Computed values

Pb2ZnTeF4 [Pmn21] / HSE06 / calculated least direct gap: 2.79 eV / calculated band gap with spin-orbit coupling: 2.35 eV
Sn(OH)F3 [P21/m] / HSE06 / calculated least direct gap: 3.62 eV
magnesium beryllium nitride Mg7Be16N15 [#12] / r²SCAN / calculated least direct gap: 2.04 eV
NaInSnO4 [Pmc21] / HSE06 / calculated least direct gap: 3.36 eV